Relaxed structures from a DFT study of these cases:
- C on O's site with added H near the interface of amorphous HfO2 on amorphous In3GaZn2O8
- C on O's site near the interface of amorphous HfO2 on amorphous In3GaZn2O8

They can include metastable forms and reference structures, such as a clean host or a free molecule. Learned potentials proposed many of the starting structures, and made any amorphous part.

A periodic cell (CGa10HHf40In30O159Zn20, charge +1), relaxed in HSE06:
261
Lattice="11 0 0 0 11 0 0 0 26.6804" pbc="T T T"
In 1.72 9.255 0.245
O 4.358 5.804 0.322
O 5.054 0.034 0.529
Ga 0.837 4.077 0.74
O 3.477 8.31 0.728
In 9.656 1.815 0.933
O 10.521 5.404 0.909
Zn 5.075 1.882 1.111
O 0.413 7.801 1.121
O 7.044 5.323 1.422
Zn 6.918 7.411 1.401
O 7.435 9.688 1.473
O 8.868 7.37 1.586
In 9.628 9.409 1.777
In 1.936 0.948 1.929
O 0.63 2.592 1.915
O 1.958 5.088 1.928
O 0.723 10.226 1.897
In 4.857 9.548 1.967
In 3.657 6.557 2.087
Zn 7.228 0.416 2.324
In 8.913 5.274 2.332
Zn 5.914 4.146 2.395
Ga 0.739 6.463 2.389
O 9.261 0.419 2.469
O 3.591 2.143 2.476
O 6.47 2.304 2.481
O 5.384 7.65 2.736
O 9.209 3.221 2.769
O 3.129 10.428 2.966
Zn 3.026 3.838 3.213
O 2.115 7.352 3.294
O 4.605 5.066 3.427
O 10.508 5.973 3.647
O 5.768 10.721 3.58
In 1.536 9.257 3.679
Zn 4.202 0.854 3.932
Zn 7.776 2.486 3.92
O 10.278 9.119 3.888
In 0.021 3.338 3.999
O 7.928 5.643 4.229
O 0.712 1.281 4.346
In 9.968 0.144 4.5
In 5.77 6.627 4.601
In 9.23 7.408 4.607
O 1.849 4.036 4.694
O 7.286 8.135 4.83
O 8.021 0.71 4.879
In 6.621 9.948 5.34
O 7.033 3.138 5.633
O 3.584 1.296 5.659
O 9.787 3.65 5.652
O 3.841 7.012 5.662
Ga 8.078 4.679 5.834
O 1.84 9.416 5.75
In 2.598 5.352 6.087
In 1.606 0.954 6.272
O 6.346 5.604 6.292
O 10.618 0.008 6.53
O 9.899 7.819 6.524
Ga 3.343 8.559 6.534
O 4.798 9.739 6.487
In 7.651 1.456 6.823
Zn 5.468 3.627 6.815
Zn 0.251 9.135 6.937
Ga 4.374 0.454 7.144
O 7.512 10.395 7.186
O 3.788 4.326 7.381
O 1.008 5.503 7.372
O 8.801 5.188 7.531
O 5.687 1.66 7.57
In 10.684 3.906 7.592
O 0.861 2.175 7.892
Ga 9.164 6.965 7.929
O 2.777 0.216 8
Zn 6.145 6.223 8.062
O 8.959 2.252 8.155
O 2.732 8.102 8.219
In 10.287 0.588 8.56
O 6.205 4.235 8.642
O 7.548 7.507 8.688
O 0.392 9.716 8.839
Zn 1.459 6.671 8.875
In 7.116 9.582 9.054
In 8.08 3.889 9.335
O 10.455 7.01 9.258
Zn 2.076 1.913 9.437
In 4.198 4.506 9.437
Zn 5.713 1.66 9.643
In 2.462 9.74 9.557
O 5.489 10.748 9.639
O 10.122 4.263 9.754
O 5.17 6.458 9.772
O 9.002 10.146 9.771
O 3.975 2.512 9.881
O 2.559 5.647 10.226
Ga 10.482 8.805 10.277
O 10.651 1.168 10.477
O 7.195 2.544 10.634
O 2.397 0.433 10.761
Ga 9.865 5.946 10.783
O 1.295 8.129 10.801
In 6.903 6.97 10.981
O 8.061 5.284 11.091
O 6.675 8.969 11.123
O 1.542 2.921 11.238
In 3.669 7.16 11.156
O 3.724 9.161 11.223
O 9.203 7.675 11.275
In 10.431 2.977 11.545
Ga 5.27 10.148 11.475
In 8.983 0.311 11.572
C 8.068 2.271 11.71
In 3.572 1.915 11.929
Zn 0.913 0.43 11.968
In 1.964 4.732 12.113
O 10.664 9.771 12.09
O 3.958 4.026 12.168
O 10.844 5.248 12.19
O 5.394 0.867 12.289
O 5.306 6.696 12.495
H 7.47 2.159 12.636
Zn 8.091 4.143 12.856
In 1.189 8.322 12.856
O 2.52 6.593 13.134
In 9.008 8.603 13.133
O 10.671 1.449 13.166
O 7.978 10.408 13.182
Ga 4.951 5.051 13.269
O 2.495 0.939 13.501
O 5.139 9.782 13.615
O 6.418 4.134 13.797
O 10.618 7.474 13.909
O 1.162 3.892 13.971
O 7.616 7.405 13.973
Zn 5.818 7.991 13.957
Hf 6.319 0.334 14.219
Zn 3.348 10.35 14.321
O 9.182 4.514 14.424
Hf 10.927 5.531 14.389
O 2.206 8.751 14.626
Hf 1.12 2.005 14.692
Zn 9.77 0.631 14.831
O 4.276 5.279 14.993
O 5.189 1.904 15.095
Hf 3.1 6.973 15.331
O 8.013 0.523 15.411
O 0.474 10.891 15.387
Zn 8.21 6.643 15.59
O 10.424 2.381 15.711
O 4.859 7.947 15.664
Hf 5.789 3.88 15.768
O 1.447 5.892 15.803
O 2.421 2.347 16.203
O 9.963 5.919 16.248
O 5.798 10.712 16.153
O 3.089 10.701 16.267
O 7.442 2.827 16.433
O 6.869 5.442 16.43
Hf 9.237 3.83 16.463
Hf 1.361 9.705 16.704
Hf 4.309 1.192 16.833
O 7.63 7.95 17.022
O 2.443 7.813 17.225
Hf 5.786 8.908 17.193
Hf 7.759 0.938 17.344
O 4.611 3.388 17.334
O 10.771 8.276 17.383
O 0.128 4.111 17.593
Hf 0.62 6.4 17.637
O 9.447 10.696 17.666
Hf 2.013 3.309 17.892
O 9.231 2.095 18.243
O 8.624 4.662 18.224
O 5.908 1.256 18.308
Hf 9.017 8.811 18.336
Hf 7.052 6.006 18.376
O 5.299 7.379 18.441
O 4.473 9.881 18.52
O 7.194 10.02 18.51
O 1.273 10.667 18.477
O 3.34 1.872 18.665
O 2.166 5.178 18.699
O 0.887 2.14 19.116
Hf 10.473 0.572 19.227
Hf 5.214 2.979 19.444
Hf 10.052 3.69 19.441
O 5.962 4.79 19.353
Hf 3.629 8.147 19.427
O 10.684 5.885 19.504
O 8.335 7.197 19.49
O 1.521 7.729 19.754
O 10.01 9.493 19.987
Hf 5.875 10.687 20.023
Hf 2.482 0.682 20.093
O 6.814 2.423 20.491
Hf 1.533 5.785 20.632
O 4.502 1.037 20.716
O 9.822 1.953 20.697
O 8.712 4.513 20.737
O 3.629 6.542 20.659
O 2.708 9.728 20.755
O 5.05 9.017 20.904
O 0.622 0.196 20.999
O 0.484 3.999 21.033
Hf 9.3 6.356 21.137
O 4.298 3.681 21.16
Hf 0.699 9.081 21.187
O 7.299 10.629 21.374
O 2.293 1.928 21.719
O 0.111 6.988 21.873
Hf 7.471 3.48 21.973
Hf 0.309 2.153 22.076
O 8.037 7.618 22.092
Hf 4.397 5.488 22.238
O 6.417 5.211 22.39
O 2.258 5.634 22.536
Hf 3.891 9.148 22.608
Hf 4.149 2.149 22.655
Hf 8.207 9.529 22.658
O 1.956 8.569 22.826
O 10.223 9.404 22.79
O 4.216 0.04 23.12
O 8.876 5.389 23.081
O 6.193 2.359 23.251
O 8.893 2.631 23.258
O 4.785 7.382 23.274
O 4.042 4.049 23.646
O 0.601 0.683 23.715
O 0.424 3.252 23.815
Hf 7.28 6.593 23.798
Hf 1.357 6.867 23.818
O 8.624 10.921 24.236
O 7.291 8.654 24.263
Hf 9.722 4.222 24.537
O 3.211 1.823 24.558
Hf 7.547 1.71 24.659
Hf 10.517 10.254 24.675
O 6.145 0.207 24.941
O 10.943 5.916 24.908
O 3.739 9.216 24.853
O 5.767 5.819 24.995
O 2.818 6.319 25.05
O 0.589 8.511 25.238
Hf 4.139 0.128 25.264
Hf 1.179 1.907 25.251
O 8.042 3.517 25.47
O 8.424 6.265 25.491
Hf 3.853 4.362 25.609
Hf 4.504 7.41 25.583
Hf 7.309 9.912 26.074
O 10.866 0.571 26.185
O 10.601 3.129 26.207
O 9.308 9.163 26.217
O 2.171 3.516 26.272
Zn 6.774 4.703 26.296
O 5.262 3.224 26.441
Hf 10.042 7.121 26.355
O 2.396 0.308 26.514
O 7.972 0.973 26.611
O 6.051 8.326 26.552

A periodic cell (CGa10HHf40In30O159Zn20, charge +1), relaxed in HSE06:
261
Lattice="11 0 0 0 11 0 0 0 26.6804" pbc="T T T"
O 4.359 5.792 0.324
In 1.712 9.24 0.254
O 5.031 0.049 0.524
Ga 0.832 4.075 0.749
O 3.475 8.3 0.709
In 9.656 1.824 0.937
O 10.506 5.395 0.919
Zn 5.025 1.9 1.093
O 0.417 7.782 1.119
O 7.034 5.337 1.417
Zn 6.907 7.418 1.403
O 7.415 9.675 1.456
O 8.862 7.371 1.581
In 9.597 9.414 1.774
In 1.898 0.943 1.891
O 0.601 2.589 1.919
O 1.942 5.087 1.937
In 4.832 9.542 1.939
O 0.68 10.223 1.88
In 3.635 6.554 2.079
Zn 7.192 0.45 2.208
In 8.894 5.28 2.338
O 3.541 2.158 2.437
O 6.437 2.324 2.443
Zn 5.881 4.164 2.362
Ga 0.721 6.456 2.404
O 9.221 0.426 2.459
O 5.362 7.651 2.73
O 9.182 3.228 2.783
O 3.083 10.416 2.917
Zn 2.989 3.836 3.229
O 2.098 7.366 3.283
O 4.577 5.059 3.418
O 5.726 10.755 3.512
O 10.489 5.968 3.664
In 1.49 9.264 3.67
Zn 4.143 0.854 3.861
Zn 7.724 2.477 3.891
O 10.23 9.117 3.879
In 10.966 3.341 4.031
O 7.909 5.646 4.235
O 0.612 1.287 4.358
In 9.893 0.132 4.498
In 5.728 6.619 4.599
In 9.198 7.406 4.624
O 1.803 4.033 4.705
O 7.245 8.126 4.826
O 7.956 0.714 4.859
In 6.565 9.954 5.25
O 3.401 1.302 5.536
O 6.997 3.141 5.603
O 3.787 6.979 5.639
O 9.745 3.601 5.711
O 1.765 9.394 5.738
Ga 8.051 4.673 5.835
In 2.549 5.335 6.113
In 1.46 0.995 6.287
O 6.284 5.576 6.281
O 4.706 9.727 6.347
O 9.855 7.855 6.533
Ga 3.275 8.527 6.486
O 10.514 0.013 6.551
In 7.571 1.463 6.794
Zn 5.434 3.669 6.764
Ga 4.221 0.424 6.938
Zn 0.205 9.16 6.961
O 7.382 10.4 7.119
O 5.534 1.629 7.382
O 3.756 4.306 7.39
O 0.981 5.528 7.41
O 8.75 5.231 7.489
In 10.585 3.995 7.659
O 2.706 0.247 7.949
O 0.675 2.171 7.939
Ga 9.133 6.972 7.929
Zn 6.194 6.146 8.08
O 2.724 8.124 8.198
O 8.722 2.139 8.311
In 10.177 0.575 8.601
O 6.21 4.178 8.646
O 7.503 7.5 8.676
Zn 1.449 6.704 8.919
In 6.992 9.532 8.929
O 0.368 9.757 8.868
Zn 5.347 1.556 9.32
O 10.41 7.021 9.269
Zn 1.907 1.978 9.427
In 4.211 4.506 9.438
In 2.451 9.755 9.532
In 7.962 3.685 9.608
O 8.927 10.008 9.629
O 5.348 10.654 9.596
O 10.022 4.272 9.737
O 3.762 2.521 9.836
O 5.189 6.465 9.781
O 2.576 5.626 10.206
Ga 10.45 8.746 10.25
O 10.212 1.138 10.61
O 6.526 2.431 10.638
O 2.213 0.447 10.742
O 1.365 8.071 10.723
Ga 9.823 5.887 10.798
In 6.941 7.011 10.982
O 7.988 5.244 11.124
In 3.669 7.158 11.14
O 6.734 9.054 11.118
O 1.387 2.924 11.246
In 8.465 0.184 11.316
O 9.113 7.628 11.292
O 3.683 9.178 11.259
Ga 5.256 10.091 11.461
C 6.783 1.567 11.661
Zn 0.657 0.331 11.83
In 10.299 2.922 11.81
In 3.383 1.978 11.871
O 10.692 9.618 12.01
O 5.584 0.94 12.141
O 3.931 4.046 12.135
In 1.908 4.757 12.073
O 10.963 5.601 12.223
H 7.147 2.151 12.534
O 5.341 6.725 12.484
In 1.223 8.257 12.81
Zn 8.225 4.113 12.903
O 2.588 6.591 13.134
In 9.089 8.626 13.15
O 10.828 1.321 13.249
Ga 4.999 5.042 13.218
O 8.129 10.491 13.258
O 5.199 9.884 13.522
O 2.692 1.049 13.571
O 6.478 4.109 13.734
O 1.123 3.907 13.942
Zn 5.838 8.04 13.926
O 7.647 7.521 14.026
O 10.679 7.592 14.053
Zn 3.38 10.373 14.323
Hf 6.433 0.321 14.352
Hf 10.981 5.614 14.414
O 9.184 4.696 14.515
O 2.281 8.761 14.584
Hf 1.172 2.008 14.704
Zn 9.816 0.589 14.805
O 4.366 5.288 14.959
O 5.306 1.896 15.084
Hf 3.165 6.986 15.301
O 8.095 0.432 15.527
O 0.544 10.931 15.461
Zn 8.281 6.645 15.573
O 4.912 7.981 15.637
O 10.437 2.413 15.676
Hf 5.875 3.895 15.74
O 1.524 5.906 15.811
O 5.798 10.671 16.137
O 2.488 2.378 16.222
O 10.056 5.973 16.327
O 3.142 10.723 16.281
O 7.53 2.822 16.416
O 6.942 5.44 16.428
Hf 9.306 3.871 16.474
Hf 1.426 9.717 16.729
Hf 4.357 1.223 16.826
O 7.684 7.931 17.051
O 2.515 7.824 17.23
Hf 5.844 8.884 17.206
O 4.721 3.383 17.31
Hf 7.847 0.974 17.422
O 10.843 8.306 17.42
O 0.177 4.099 17.612
Hf 0.69 6.429 17.654
O 9.511 10.703 17.727
Hf 2.049 3.314 17.915
O 8.668 4.65 18.248
O 5.958 1.251 18.3
O 9.307 2.1 18.286
Hf 9.073 8.81 18.35
Hf 7.113 6.003 18.379
O 5.337 7.359 18.43
O 4.528 9.862 18.528
O 7.242 10.021 18.506
O 1.341 10.665 18.511
O 3.404 1.888 18.667
O 2.226 5.175 18.715
O 0.949 2.132 19.146
Hf 10.538 0.566 19.268
Hf 5.273 2.984 19.441
O 6.011 4.797 19.36
Hf 3.668 8.137 19.418
Hf 10.106 3.694 19.464
O 10.733 5.884 19.514
O 8.382 7.195 19.504
O 1.562 7.724 19.75
O 10.056 9.481 20.017
Hf 5.916 10.672 20.024
Hf 2.543 0.679 20.095
O 6.874 2.424 20.479
Hf 1.576 5.784 20.641
O 4.556 1.03 20.716
O 9.878 1.95 20.729
O 3.67 6.543 20.666
O 8.763 4.51 20.755
O 2.76 9.716 20.758
O 5.104 9.007 20.912
O 0.686 0.187 21.024
O 0.539 4 21.044
Hf 9.34 6.358 21.148
O 4.352 3.676 21.16
Hf 0.748 9.076 21.197
O 7.354 10.632 21.363
O 2.345 1.931 21.717
O 0.15 6.989 21.884
Hf 7.506 3.48 21.977
Hf 0.369 2.152 22.088
O 8.069 7.616 22.095
Hf 4.431 5.483 22.241
O 6.449 5.207 22.392
O 2.293 5.638 22.543
Hf 3.929 9.142 22.605
Hf 4.186 2.147 22.659
Hf 8.245 9.528 22.652
O 1.994 8.562 22.832
O 10.257 9.405 22.799
O 4.236 0.039 23.117
O 8.9 5.392 23.087
O 6.223 2.355 23.248
O 8.905 2.635 23.278
O 4.823 7.373 23.276
O 4.064 4.043 23.643
O 0.628 0.683 23.722
O 0.447 3.256 23.821
Hf 7.295 6.592 23.796
Hf 1.37 6.865 23.82
O 8.64 10.92 24.241
O 7.314 8.653 24.254
Hf 9.734 4.221 24.547
O 3.23 1.827 24.564
Hf 7.559 1.709 24.669
Hf 10.536 10.257 24.682
O 3.767 9.207 24.84
O 6.155 0.202 24.942
O 10.959 5.915 24.918
O 5.78 5.812 24.993
O 2.829 6.308 25.048
O 0.602 8.51 25.237
Hf 4.145 0.121 25.259
Hf 1.191 1.91 25.259
O 8.06 3.508 25.491
O 8.433 6.255 25.49
Hf 3.855 4.354 25.605
Hf 4.513 7.398 25.575
Hf 7.32 9.894 26.052
O 10.862 0.585 26.187
O 10.612 3.132 26.207
O 9.32 9.159 26.214
O 2.18 3.508 26.292
Zn 6.786 4.703 26.292
O 5.275 3.223 26.42
Hf 10.047 7.115 26.36
O 2.384 0.291 26.495
O 6.055 8.32 26.534
O 7.966 0.963 26.628

A periodic cell (CGa10HHf40In30O159Zn20, net moment 1 μB), relaxed in HSE06:
261
Lattice="11 0 0 0 11 0 0 0 26.6804" pbc="T T T"
O 4.342 5.774 0.323
In 1.711 9.239 0.268
O 5.037 0.027 0.527
O 3.47 8.281 0.712
Ga 0.83 4.069 0.753
O 10.505 5.387 0.922
In 9.644 1.819 0.957
Zn 5.052 1.888 1.091
O 0.405 7.778 1.117
O 7.024 5.314 1.431
Zn 6.903 7.407 1.429
O 7.433 9.657 1.464
O 8.858 7.351 1.58
In 9.611 9.393 1.798
In 1.889 0.935 1.928
O 0.592 2.585 1.914
In 4.833 9.513 1.945
O 0.695 10.204 1.907
O 1.935 5.056 1.97
In 3.653 6.519 2.096
Zn 7.211 0.42 2.248
O 3.544 2.156 2.412
Zn 5.926 4.13 2.428
In 8.889 5.266 2.35
Ga 0.727 6.452 2.399
O 9.231 0.407 2.48
O 6.426 2.284 2.509
O 9.16 3.206 2.785
O 5.364 7.625 2.756
O 3.097 10.404 2.927
Zn 3.007 3.811 3.272
O 2.114 7.351 3.261
O 4.593 5.029 3.438
O 5.757 10.71 3.514
O 10.494 5.955 3.66
In 1.528 9.239 3.715
Zn 4.207 0.855 3.813
O 10.25 9.095 3.894
Zn 7.743 2.419 3.97
In 10.975 3.37 4.01
O 7.897 5.609 4.245
O 0.621 1.302 4.322
In 9.921 0.115 4.528
In 5.747 6.56 4.651
In 9.22 7.377 4.668
O 1.836 3.966 4.77
O 7.256 8.074 4.837
O 7.987 0.664 4.934
In 6.591 9.912 5.267
O 3.435 1.338 5.457
O 7.066 3.064 5.695
O 9.802 3.686 5.676
O 3.82 6.876 5.701
O 1.82 9.204 5.769
Ga 8.079 4.634 5.857
In 2.586 5.238 6.223
In 1.493 1.196 6.252
O 6.295 5.481 6.33
O 4.693 9.694 6.286
O 10.638 0.031 6.541
O 9.874 7.912 6.548
Ga 3.339 8.429 6.553
Ga 4.207 0.397 6.843
Zn 5.486 3.563 6.847
In 7.581 1.361 6.959
Zn 0.282 9.168 6.974
O 7.397 10.291 7.134
O 5.519 1.537 7.384
O 3.809 4.209 7.485
O 8.769 5.314 7.467
O 1.007 5.5 7.486
In 10.536 3.986 7.699
O 2.689 0.312 7.846
O 0.8 2.261 7.95
Ga 9.119 7.057 7.945
O 9.014 2.268 8.096
Zn 6.403 6.025 8.139
O 2.886 8.077 8.332
In 10.312 0.562 8.581
O 7.511 7.56 8.738
O 6.324 4.031 8.77
O 0.518 9.746 8.869
Zn 1.436 6.696 8.98
In 6.981 9.686 9.045
O 10.392 7.01 9.277
Zn 5.328 1.258 9.395
Zn 2.044 2.02 9.43
In 4.316 4.436 9.52
In 2.625 9.877 9.47
O 7.182 0.866 9.584
O 4.832 10.33 9.588
In 7.997 3.318 9.708
O 9.081 9.962 9.671
O 10.004 4.238 9.809
O 5.294 6.381 9.766
O 3.951 2.448 9.906
O 2.675 5.62 10.232
Ga 10.531 8.769 10.263
O 10.345 1.215 10.543
O 2.265 0.479 10.741
O 1.315 7.924 10.731
Ga 9.795 5.914 10.785
In 3.755 7.281 10.831
In 6.987 7.087 10.987
In 8.477 0.42 11.145
O 6.579 9.092 11.099
O 1.552 2.974 11.212
O 7.996 5.321 11.195
O 9.159 7.678 11.325
O 3.487 9.122 11.617
Ga 5.089 10.118 11.559
In 10.499 3.045 11.69
C 8.243 2.712 11.789
Zn 0.715 0.399 11.852
In 3.529 1.926 11.949
O 4.001 4.051 12.142
In 2.002 4.797 12.1
O 10.827 9.671 12.059
O 5.391 0.878 12.204
O 10.855 5.263 12.188
H 7.325 2.431 12.318
O 5.258 6.794 12.467
In 1.365 8.335 12.792
Zn 8.159 4.414 12.973
O 8.053 10.667 12.995
In 9.141 8.781 13.104
O 10.815 1.501 13.188
Ga 4.96 5.132 13.234
O 2.29 6.486 13.409
O 2.615 1.01 13.584
O 5.202 9.853 13.657
O 6.436 4.218 13.767
O 10.699 7.578 13.929
Zn 5.838 8.024 13.95
O 1.206 3.918 13.965
O 7.7 7.681 14.029
Hf 6.371 0.401 14.209
Hf 0.104 5.673 14.417
Zn 3.386 10.376 14.359
O 9.275 4.727 14.473
Zn 9.799 0.744 14.735
Hf 1.195 2.045 14.707
O 2.259 8.781 14.691
O 4.348 5.33 14.992
O 5.259 1.956 15.057
O 8.081 0.426 15.383
Hf 3.133 6.985 15.382
O 0.505 10.972 15.413
Zn 8.337 6.739 15.548
O 10.44 2.454 15.687
Hf 5.873 3.929 15.736
O 4.902 7.988 15.666
O 1.548 5.864 15.957
O 2.487 2.426 16.233
O 5.851 10.782 16.165
O 7.537 2.828 16.349
O 10.074 6.021 16.305
O 3.132 10.77 16.306
Hf 9.295 3.925 16.442
O 7.006 5.464 16.381
Hf 1.395 9.762 16.682
Hf 4.367 1.269 16.824
O 7.66 7.964 17.041
Hf 5.821 8.95 17.189
Hf 7.806 0.951 17.311
O 4.738 3.412 17.315
O 2.52 7.86 17.31
O 10.828 8.34 17.404
O 0.128 4.116 17.634
Hf 0.662 6.468 17.713
O 9.484 10.712 17.666
Hf 2.002 3.341 17.921
O 8.64 4.666 18.231
O 5.962 1.293 18.309
O 9.24 2.085 18.284
Hf 7.096 6.042 18.345
Hf 9.048 8.837 18.332
O 5.327 7.403 18.422
O 4.512 9.898 18.531
O 7.231 10.045 18.508
O 1.305 10.696 18.483
O 3.382 1.933 18.672
O 2.196 5.18 18.758
O 0.909 2.143 19.14
Hf 10.492 0.577 19.242
O 5.993 4.837 19.336
Hf 5.26 3.02 19.435
Hf 3.625 8.154 19.375
Hf 10.047 3.685 19.455
O 10.691 5.885 19.534
O 8.365 7.21 19.491
O 1.497 7.72 19.747
O 10.025 9.512 19.997
Hf 5.907 10.706 20.024
Hf 2.513 0.692 20.07
O 6.831 2.457 20.515
O 4.526 1.043 20.715
O 9.844 1.948 20.727
O 8.718 4.516 20.749
Hf 1.535 5.786 20.662
O 3.63 6.59 20.673
O 2.727 9.717 20.729
O 5.09 9.045 20.912
O 0.66 0.196 21.007
O 4.316 3.7 21.15
O 0.493 4.001 21.051
Hf 9.305 6.359 21.145
Hf 0.717 9.09 21.189
O 7.336 10.651 21.378
O 2.318 1.935 21.709
O 0.111 6.992 21.898
Hf 7.486 3.497 22.006
Hf 0.341 2.152 22.08
O 8.045 7.622 22.101
Hf 4.401 5.499 22.228
O 6.417 5.22 22.395
Hf 4.162 2.153 22.647
O 2.268 5.644 22.552
Hf 3.913 9.145 22.585
Hf 8.216 9.537 22.664
O 1.97 8.571 22.817
O 10.229 9.416 22.796
O 4.213 0.041 23.116
O 8.863 5.375 23.09
O 6.197 2.364 23.267
O 8.886 2.628 23.293
O 4.806 7.38 23.276
O 4.043 4.053 23.634
O 0.609 0.68 23.725
O 0.427 3.25 23.822
Hf 7.27 6.595 23.802
Hf 1.352 6.881 23.828
O 7.29 8.653 24.267
O 8.62 10.921 24.257
O 3.213 1.83 24.559
Hf 9.72 4.215 24.553
Hf 7.536 1.711 24.685
Hf 10.518 10.255 24.689
O 3.753 9.208 24.843
O 6.141 0.197 24.946
O 10.938 5.918 24.913
O 5.762 5.81 25
O 2.812 6.315 25.05
O 0.596 8.514 25.24
Hf 4.131 0.121 25.259
Hf 1.175 1.905 25.261
O 8.046 3.511 25.501
O 8.414 6.256 25.492
Hf 3.852 4.341 25.599
Hf 4.494 7.399 25.582
Hf 7.305 9.891 26.07
O 10.851 0.576 26.196
O 10.598 3.124 26.21
O 9.307 9.151 26.217
O 2.166 3.516 26.28
Zn 6.766 4.701 26.304
O 5.274 3.193 26.395
Hf 10.028 7.111 26.365
O 2.378 0.292 26.504
O 7.949 0.965 26.645
O 6.043 8.31 26.556
